DFT results

According to r²SCAN+rVV10, originally bare NbN(100) in which 1.3 N per nm² were replaced by 3 Cl apiece (periodic surface cell, 0.78 nm² in area) (remark: from a provisional projection) has an average ICOHP of the Cl-Nb bonds for added Cl coordinated to 1 Nb of -4.57 eV and an average Cl–Nb ICOBI of added Cl atoms coordinated to 1 Nb of 0.76.